DFT results

Cd2 Pt1 (space group #225) / PBE / elastic stiffness c44: 16.05 GPa
O5 Ta1 V1 (space group #10) / HSEsol / calculated band gap: 1.6 eV